Computed values

Calculations on the formation of C2H5* and I* from CH3CH2I* on the Ir(111) slab with EtCp preadsorbed at a surface density of 1.9 nm⁻² (1.61 nm² cell) with optB88-vdW//rev-vdW-DF2 (remark: the same calculation in rev-vdW-DF2 missed its lab check on clean surfaces' barriers; the clean surface's cell may differ in width; further bonds break past the saddle) yield a change in transition-state energy from the clean surface, with both energies relative to the gas of 0.32 eV. Calculations on an O atom (neighbours In at 2.09 Å (which has 4 O), In at 2.14 Å (5 O), In at 2.19 Å (5 O), In at 2.29 Å (6 O); 2.28 Å from the defect) at an O vacancy (charge +2; the missing O was bonded to 4 In; nearest metals In at 2.2 Å, In at 2.4 Å, In at 2.5 Å, In at 2.7 Å and In at 3.6 Å) in amorphous multicomponent oxide with In, Ga and Zn cations in a mole ratio of 4:1:1 with LAK with a full core hole on r2SCAN geometries (remark: such values missed their lab check; a learned potential made the glass) yield a ΔE_onset (O K-edge XAS, relative to the same atom without the defect) of -0.02 eV and an O K-edge XAS centroid shift vs. the same atom in the defect-free structure of -0.04 eV. Calculations on the recoil ejection of HfF from the surface of reconstructed a-HfO2 surface with F (kick along the outward normal to the group HfF as a whole, which has 2 Hf-O and 3 Hf-F bonds to the surface and whose Hf lies 1.90 Å below the highest atom, 1.19 nm² cell at 0 K, one trajectory after a recoil of 17.19 eV, the departing fragment being the kicked atoms with any ligands that hung on them, less any that have broken away) with r2SCAN molecular dynamics (remark: a learned potential made the glass) yield a restoring force on the departing fragment at 14.19 fs of 5.96 eV/Å, a restoring force on the departing fragment at 26.34 fs of 8.30 eV/Å, a restoring force on the departing fragment at 42.59 fs of 8.88 eV/Å, a restoring force on the departing fragment at 65.9 fs of 4.51 eV/Å, a restoring force on the departing fragment at 94.03 fs of 2.34 eV/Å and a restoring force on the departing fragment at 129.9 fs of 1.78 eV/Å. Calculations on an O atom (bonded to 1 In and 3 Zn; 2.40 Å from the defect) at an O vacancy (charge 0; the missing O was bonded to 2 In and 2 Zn; nearest metals Zn at 1.5 Å, Zn at 1.6 Å, In at 2.3 Å, In at 2.6 Å and Zn at 2.9 Å) in amorphous indium-zinc oxide (1:2 In:Zn) with r2SCAN (remark: not checked against measurements; a learned potential made the glass; with the core hole its sign may differ) yield an initial-state O 1s core-level binding energy shift relative to the O average in the defect-free film of 0.03 eV and an initial-state O 1s core-level binding energy shift relative to the same atom in the defect-free structure of 0.27 eV.